{"formula": "β-silicon nitride", "case": "C in an interstitial position (Cᵢ), -2 charge state, 1 × 10²⁰ defects per cm³, excluding scattering by free carriers, isotropic average", "xc": "HSE06 (partly with r²SCAN force constants) + T-matrix and Boltzmann transport", "remark": "the same calculation in r2SCAN missed its lab check on dopants that give free carriers; the defect's scattering is probably a little low; this method makes the pure crystal's conductivity far too high", "lattice thermal conductivity κ_L at 200 K [W/mK]": 120, "lattice thermal conductivity κ_L at 400 K [W/mK]": 69.3, "lattice thermal conductivity κ_L at 600 K [W/mK]": 50.4}